Computed values

PBE run on BaGa2Zn2 (P4/nmm) finished: volume per atom = 22.7 Å³/atom